DFT results

r²SCAN gives an O atom (bonded to 2 In and 1 Ga; 2.91 Å from the defect) at interstitial H (charge +1; as a hydroxyl; nearest metals In at 2.6 Å, In at 2.6 Å, In at 3.0 Å, In at 3.4 Å and In at 3.4 Å) in amorphous In-Ga oxide (In:Ga = 1:1) (remark: not checked against measurements; a learned potential made the glass; without the cell's charged background, about 0.2 eV higher per unit of positive charge; with the core hole its sign may differ) an O 1s binding energy shift without final-state effects, relative to the O average in the defect-free film of -0.09 eV and a change in the atom's initial-state O 1s binding energy on introducing the defect of 0.01 eV.

optB88-vdW//rev-vdW-DF2 predicts that cyclic C(CH3)(O)CHCCHCH adsorbed on the Rh(100) surface (remark: the same calculation in rev-vdW-DF2 missed its lab check) has a reaction energy to form it from the gases CH4, H2O and H2 of 5.58 eV.

r²SCAN gives B on N's site next to O on N's site in h-BN (space group P63/mmc) (at the measured lattice, charge +1) (remark: such values missed their lab check) a N 1s binding energy shift relative to defect-free bulk in the initial-state approximation (single atom 3.9 Å from the defect centre) of 0.53 eV.

TASK on r2SCAN geometries predicts that iodine-doped c-ZnS (F-43m) (I on 6.25% of S sites, 1.6×10²¹ I atoms per cm³) (neutral dopants on a regular lattice, r2SCAN cell of the dopant-free crystal, SOC off) (remark: the same calculation in HSE06 missed its lab check) has a ΔE_BM (pristine host, rigid-band model, equal electron density) of 1.102 eV, an optical effective mass m*_opt from rigidly filling the undoped host's conduction band with as many electrons of 0.498 m₀ and an unscreened plasma frequency ħω_p (rigid-band model of the undoped host, same electron density) of 2.10 eV.

r2SCAN-D4/SMD//B3LYP-D4 predicts that the Ti-N bond-breaking reaction in wet etching of an oxidized titanium nitride surface (modeled as the cluster TiF3-NH2) by aqueous HF2⁻ (microsolvated by 3 additional H2O, etchant at 1 M, associative route (new group binds the metal first), not the lowest identified) (remark: this method missed its lab check; the metal has fewer neighbors than in many solids, so may react far more easily than its film; the metal may hold too few waters; ωB97M-V's barriers on metals are below measured ones) has a largest free energy barrier at 25 °C measured from the reactants or any preceding minimum of 53.9 kJ mol⁻¹.

r²SCAN gives a Si dangling bond (backed by three Si) with P in place of the Si near the interface of SiO2 on Si0.75Ge0.25(001) strained to Si (within Si0.75Ge0.25, 0.8 Å from interface no. 2) (remark: one site in one model; not checked against measurements) a passivation reaction energy (negative if exothermic) exchanging atoms with black P and Si (Fermi level at mid-gap of Si0.75Ge0.25) of -1.27 eV.

PW6B95-D3(BJ)//ωB97X-D3(BJ) predicts that the ligand redistribution ReF6(g) + AlH3(g) → ReHF5(g) + AlH2F(g) (remark: not checked against measurements; strong spin-orbit coupling is left out) has a transition-state enthalpy at 298 K relative to the separated reactants, doublet path, step 1 of 2 of -12.6 kJ mol⁻¹.

B3LYP-D4/C-PCM gives the fourth transition state in the aqueous cleavage of the Ti-N bond of Ti(OH)3-NHTi(OH)3 (a cluster model of the oxidised surface of a nitride of Ti) by H2O2 (keeping its O-O bond) (3 further explicit waters, etchant at 1 mol/L, a path on which the metal first binds the new group; at this point: Ti-N breaks and H transfer) a titanium–nitrogen separation along the bond to the leaving group of 3.124 angstrom and a magnitude of the imaginary frequency ν‡ of 88 cm^-1.

r2SCAN on r2SCAN+rVV10 geometries gives a surface Hf atom (bonded to 7 O and F; 5.5 Å below the adsorbate-free surface's top heavy atom) beside intact adsorbed InMe3 on monoclinic HfO2 (-111) surface after fluorination (18.3 × 10¹⁴ F atoms/cm²) (at a coverage of 0.76/nm²) (remark: the surface is metastable, as it has a lower form; partly dissociated, with a bond stretched by over 18%; at best metastable, as a reacted form is lower; a bond of the surface opens) an initial-state Bader charge of Hf (no core hole) of 2.67 e and a final-state Bader charge of Hf, including the core-hole charge of 2.82 e.

r²SCAN predicts that AlP (space group F-43m) (in tension along [110], other stresses relaxed) has a shortest Al–P bond length at peak stress among bonds present in the unstrained crystal of 2.34 angstrom and a length of the longest original Al–P bond at the stress maximum of 2.64 angstrom.

r2SCAN+rVV10 gives one triplet O2 molecule in a-SiO_x with x = 1.5 (simulation cell: Si44O66) (most stable site in a single supercell, center 2.99 Å from the nearest unperturbed host atom, shortest guest–host distance d(O–O) = 2.99 Å) (remark: not checked against measurements; the glass is a bond-switching model; the search can miss sites where the gas takes an electron or reacts) a solution energy E_sol (gas-phase reference, negative = bound) of -0.32 eV and a zero-point energy correction to the solution energy of 0.02 eV.

optB88-vdW//rev-vdW-DF2 predicts that SiH4(ads) on Ir(111) at a preadsorbed hfac coverage of 1.9 nm⁻² (1.61 nm² cell, hfac: hexafluoroacetylacetonate) (remark: the same calculation in rev-vdW-DF2 missed its lab check on clean surfaces; it may split as it lands) has an adsorption energy (negative values indicate binding) of -0.39 eV.

RPBE//r2SCAN+rVV10 gives the etch reaction LiF(s) + N2H4(g) → LiF(N2H4)(g) of bulk LiF (space group Fm-3m) (remark: only r2SCAN+rVV10 has a lab check's verdict) an overall reaction energy, normalized per atom removed of 1.47 eV.

harmonic transition-state theory on optB88-vdW//rev-vdW-DF2 gives the reaction SiH2Cl2* → SiHCl2* + H* on Si-terminated CoSi2(111) precovered with 4.0 (Cp) per nm² (1.49 nm² cell) (remark: the same calculation in rev-vdW-DF2 missed its lab check on clean surfaces' barriers; the layer has a lower arrangement that the search missed; the layer rearranges into a higher form than its reference, and a lower one may exist) a lg(k_fwd/s⁻¹) at 200 °C of -0.1, a lg(k_fwd/s⁻¹) at 300 °C of 1.8, a lg(k_fwd/s⁻¹) at 400 °C of 3.1 and a log10 of the probability of reaction per impinging gas molecule at 300 °C, provided the layer does not block it of -9.2.

r2SCAN+rVV10//rev-vdW-DF2 predicts that SiH2CH3 adsorbed on Ni-terminated δ-Ni2Si(100) (axes b < a < c) precovered with 2.9 PF3 per nm² (1.05 nm² cell) (remark: the same calculation in rev-vdW-DF2 missed its lab check on clean surfaces; the layer rearranges into a higher form than its reference, and a lower one may exist) has a reaction energy to form it from the gases CH4, SiH4 and H2 of -1.74 eV and an adsorption energy penalty vs. the clean surface (positive = weaker binding) of 0.31 eV.

ωB97M-V/SMD//B3LYP-D4 with no outer waters predicts that the [Ga(C2H3O2)3(H2O)3] species in an aqueous medium (octahedral, singlet, ligand bound by 3 carboxyl O; ligand, in any protonation state: acetate) has a smallest Wiberg index between gallium and a coordinated carboxyl oxygen of 0.45, a max WBI(Ga–O_carboxyl) of 0.46, a smallest Wiberg bond order among the Ga–OH2 bonds of 0.37 and a greatest Ga–O_w Wiberg index among the water ligands of 0.38.

r2SCAN + T-matrix and Boltzmann transport gives Ta on Ge's site in diamond-cubic Ge (space group Fd-3m) (charge +1, Ta relaxed off the site, like an interstitial beside a vacancy, no free-carrier scattering) (remark: this method missed its lab check on dopants that give free carriers; rough, as it's largely extrapolated to long waves) a κ_L at 300 K with 1 × 10²¹ defects/cm³ of 10.2 W/m-K.

HSE06 at r2SCAN's lattice gives the H_i–As_Ge complex in rutile germania (charge 0, C1 symmetry, local vibrational mode: the highest of 2, mainly a stretch of O-H) a harmonic vibrational wavenumber of 3506 cm^-1.

r2SCAN on r2SCAN+rVV10 geometries gives a surface Pd atom (bonded to 9 Pd, and to Cl of the adsorbate; level with the adsorbate-free surface's top heavy atom; one of 2 alike) beside reacted HCl (split into Cl (on Pd) and H (on Pd)) on bare Pd(111) (coverage 0.95 per nm²) (remark: other products may be lower) an initial-state Bader charge of Pd (no core hole) of 0.09 e, a final-state Bader charge of Pd, including the core-hole charge of 0.25 e and a range of initial-state Pd 3d5/2 core-level shifts among like atoms (max − min) of 0.09 eV.

HSE gives interstitial Cl near the Si(001)/Si4O5N2 interface (0.1 Å into Si from interface 2, 1 Si bonds at q = +1, 1 Si bonds at q = -1) (remark: one site in one model; the defect moves or rebonds away from this site) a total spin magnetic moment (q = -1) of 0.00 Bohr magnetons, a Cl–Si bond length, the shortest bond of the Cl atom, in charge state -1 of 2.283 angstrom and an IAO partial charge on Cl (charge state -1) of -0.36 e.

rev-vdW-DF2 on r2SCAN+rVV10 geometries predicts that one B atom on suspended h-BN monolayer with 6 O atoms substituted at the rim of a four-atom vacancy made of one N and its three neighbours (remark: r2SCAN+rVV10 missed the one such barrier measured; the top is that of leaving the landing site, not of the opening itself; changing places with one of the sheet's atoms may be far easier; partly strain, at r2SCAN+rVV10's lattice constant) has a barrier height for translocation through the sheet starting from where it lands of 2.38 eV, a ΔE from the free atom to the saddle point for through-sheet diffusion of -0.09 eV and a relative energy of the penetration transition state, pristine-sheet adatom reference of 0.57 eV.

rev-vdW-DF2 on r2SCAN+rVV10 geometries predicts that one P atom on free-standing pristine monolayer 1H-WSe2 (remark: r2SCAN+rVV10 missed the one such barrier measured; bonds of the sheet break open; a trap on the path costs more to leave; the atom probably desorbs more easily than it passes; partly strain, at r2SCAN+rVV10's lattice constant) has a barrier height for translocation through the sheet starting from where it lands of 1.93 eV.

optB88-vdW//rev-vdW-DF2 gives SiH2I2 adsorbed on a silicon-terminated NiSi2(111) slab precovered with 15.6 nickel atoms per nm² (in-plane cell area 1.15 nm²) (remark: the same calculation in rev-vdW-DF2 missed its lab check on clean surfaces; an adsorbed state may be short-lived; it may split as it lands; it binds differently on the clean surface) an adsorption energy penalty vs. the clean surface (positive = weaker binding) of -1.76 eV.

HSE06 on r2SCAN geometries predicts that an O atom (bonded to 2 In and 2 Zn; 2.91 Å from the defect) at an O vacancy with one H 4.4 Å away (charge -1; as H on metal; the missing O was bonded to 3 In; the metals nearest to the vacant site are In at 1.5 Å, In at 2.2 Å, Ga at 2.5 Å, In at 2.7 Å and In at 3.5 Å) in amorphous In-Ga-Zn oxide (In:Ga:Zn = 3:1:2) (remark: such values missed their lab check; a learned potential made the glass; it may ionize in a larger cell; metals trap two of the electrons, and in HSE06 such forms are almost never as stable as charge +1; includes a lasting rearrangement of the glass) has a C_Q (e²qQ/h) of ¹⁷O of -2.24 MHz.